{"compound": "Sr4MgO5", "space_group": "I4/mmm", "method": "HSE06", "ρ_calc [g cm⁻³]": 4.734, "mean nearest-neighbour (NN) spacing [Å]": 2.343, "lattice parameter a [Å]": 3.583, "lattice constant c [Å]": 24.85, "average distance from the O site to its 6 nearest neighbors [Å]": 2.519}
{"compound": "triclinic C2H18HgN2O12S2", "space_group": "P-1, no. 2", "system": "at 1 GPa", "method": "r2SCAN+D3(BJ)", "lattice parameter a [Å]": 6.867, "b-axis length [Å]": 7.190, "lattice constant c [Å]": 7.316, "ρ_calc [g cm⁻³]": 2.715, "mean nearest-neighbour (NN) spacing [Å]": 1.181, "average distance from the Hg site to its 6 nearest neighbors [Å]": 2.350}